Within rev-vdW-DF2, scission of surface-bound CH$_{3}$NCH into surface-bound CH$_{3}$N and CH on the Si/Ti termination of Ti$_{5}$Si$_{3}$(0001) (remark: the program warned about an electronic state) is found to have a C-N distance in the transition state (breaking bond) of 2.15 Å, a magnitude of the transition state's imaginary frequency (rigid slab) of 242 cm-1, a net Bader charge on the adsorbate in the transition state of -1.99 e and a zero-point correction to the forward barrier of -0.10 eV.